HSE06 run on Ni₄CoSc₅(110) (P4/mmm, No. 123), 8.8 Å thick layer finished: net magnetic moment μ = 0.1 μB/atom